## tetragonal Y3Fe2Hg in P4/mmm
HISS results
remark: not the ground state; doubtful
shear modulus (Hill average): 36.14 GPa
Young's modulus (Hill average): 91.17 GPa
elastic constant C11: 91.63 GPa
elastic constant C12: 51.74 GPa
elastic constant C13: 48.56 GPa
elastic constant C33: 92.24 GPa

## monoclinic SnTaNbS4O2 in Cm
SevenNet-0 (machine-learned potential) results
shear modulus (Hill average): 19.09 GPa
Young's modulus (Hill average): 51.26 GPa
highest zone-centre vibration of the computed cell: 475.7 cm⁻¹
Poisson's ratio (Hill average): 0.343
longitudinal speed of sound in a polycrystal: 4.008 km/s
transverse speed of sound in a polycrystal: 1.960 km/s

## monoclinic KNaYScTe4 in P2/m
PET-MAD-S 1.6+D3(BJ) (machine-learned potential) results
shear modulus (Hill average): 20.64 GPa
Young's modulus (Hill average): 51.28 GPa
highest zone-centre vibration of the computed cell: 228.1 cm⁻¹
energy of mixing from K2YScTe4 and Na2YScTe4 in the P2/m structure: 26.47 meV/atom
Poisson's ratio (Hill average): 0.242
longitudinal speed of sound in a polycrystal: 3.621 km/s

## trigonal CrCoSe2 in P-31m
r2SCAN results
remark: doubtful
shear modulus (Hill average): 33.66 GPa
Young's modulus (Hill average): 90.75 GPa
elastic constant C11: 144.2 GPa
elastic constant C12: 78.87 GPa
elastic constant C13: 75.86 GPa
elastic constant C33: 145.1 GPa

## rhombohedral La2NiTe in R-3m
PET-OMat-S (machine-learned potential) results
shear modulus (Hill average): 13.02 GPa
Young's modulus (Hill average): 35.91 GPa
elastic constant C11: 64.91 GPa
elastic constant C12: 41.71 GPa
elastic constant C13: 37.53 GPa
elastic constant C33: 83.65 GPa

## tetragonal MgSnSb2 in I-42d
PET-OMAD-S (machine-learned potential) results
shear modulus (Hill average): 19.22 GPa
Young's modulus (Hill average): 50.14 GPa
elastic constant C11: 61.61 GPa
elastic constant C12: 35.09 GPa
elastic constant C13: 33.58 GPa
elastic constant C33: 56.94 GPa

## cubic LiTiRhPb in F-43m
LDA results
shear modulus (Hill average): 50.94 GPa
Young's modulus (Hill average): 136.4 GPa
elastic constant C11: 183.6 GPa
elastic constant C12: 119.2 GPa
elastic constant C44: 69.30 GPa

## AlSnS2 in I4/mcm
MACE-MPA-0 (machine-learned potential) results
shear modulus (Hill average): 16.86 GPa
Young's modulus (Hill average): 43.37 GPa
elastic constant C11: 68.59 GPa
elastic constant C12: 29.78 GPa
elastic constant C13: 3.19 GPa
elastic constant C33: 95.27 GPa